## BaMgH4 [Cmcm]
r2SCAN+rVV10 results
remark: without LO-TO splitting
highest zone-center phonon frequency: 1484 cm⁻¹

## CaAl2S4 [I-4]
r²SCAN results
remark: without LO-TO splitting
highest zone-center phonon frequency: 470 cm⁻¹

## radium strontium hafnium oxide (Ra₂SrHf₃O₉) [P2₁/c, no. 14]
r²SCAN results
remark: without LO-TO splitting
highest zone-center phonon frequency: 811 cm⁻¹

## langasite-type Ba₃Ga₃NbO₁₄Si₂
r²SCAN results
remark: without LO-TO splitting
highest zone-center phonon frequency: 998 cm⁻¹